{"compound": "intermetallic NiAg2Al4", "space_group": "#107", "method": "HSE06", "calculated Eg [eV]": 0.0}
{"compound": "PtPdTe2Se2", "space_group": "#14", "method": "HSE06", "calculated Eg [eV]": 0.0}
{"compound": "double perovskite La2CoPtO6", "system": "(010)-oriented surface, 11.6 Å film", "method": "HSE06", "calculated Eg [eV]": 1.6}
{"compound": "intermetallic Rh3Cu", "space_group": "#166", "system": "(11-20)-oriented surface, 5.3 Å film", "method": "r2SCAN+SOC", "calculated Eg [eV]": 0.0}